When Ti3SiO8 (No. 71) is calculated with rigid-ion Morse (force field) (remark: doubtful: the cell and its end members may not have kept one structure), the energy of mixing ΔE_mix (reference states: TiO2 and SiO2, both in space group P42/mnm) is 38.47 meV atom⁻¹.
We ran MACE-MPA-0 (machine-learned potential) on TiSiO4 (No. 109) (remark: doubtful: the cell and its end members may not have kept one structure) and found that its energy of mixing ΔE_mix (reference states: TiO2 and SiO2, both in space group P42/mnm) is 56.53 meV atom⁻¹.